DFT results

crystal & space group & functional & result \\
\hline
KTlI4 & I4mm, No. 107 & G0W0@r2SCAN (with r2SCAN's spin-orbit coupling added) & calculated min. direct gap (G0W0, incl. SOC) 2.58 eV; calculated minimum direct gap minus fundamental gap from G0W0 with spin-orbit coupling 0.02 eV \\
RbSc13Hf6S32 & P-1 & r2SCAN+rVV10 & magnetic moment per atom 0.00 μB per atom \\